Simulation summary

elpasolite cesium silver antimony chloride / DFT-PBEsol / low-frequency dielectric constant: 12.7